First-principles data

| compound | symmetry | system | theory | Bader charge of H [e] | shortest H-C distance [Å] | height of H above the outermost host atom [Å] | magnetic moment of H [μB] |
|---|---|---|---|---|---|---|---|
| SiC | P6₃mc, #186 | cleavage along a (0001) plane decorated with H interstitials, 4H polytype, 12.2 H per nm² or 1 per primitive cell of the plane, neutral cell, cut between atomic planes 1.89 Å apart, with Si outermost on one side and C on the other, with H on the relaxed surface after cleaving, on the side cut with C outermost | r²SCAN | 0.01 | 1.101 | 1.10 | 0.00 |